Computed values

SnGeO4 (I-4m2), at 15 GPa / r2SCAN meta-GGA / computed E_gap 2.69 eV
WSi2C3 (P63mc, no. 186) / r2SCAN+SOC / electronic density of states near the Fermi level (within about 0.4 eV) 0.270 states/eV per atom
ZnCdCu4O6 (Pmm2, no. 25) / r2SCAN meta-GGA / electronic density of states near the Fermi level (within about 0.4 eV) 0.311 states/eV per atom / G_VRH 37.40 GPa / Hill-averaged Young's modulus 99.37 GPa / Poisson's ratio (Hill) 0.329 / longitudinal acoustic velocity (polycrystalline average) 4.674 km/s / polycrystalline transverse sound velocity 2.362 km/s
Pd2AgZn (Fm-3m), at 12 GPa / HISS / min. optical phonon freq. at Γ (imag. as negative) 171.1 cm⁻¹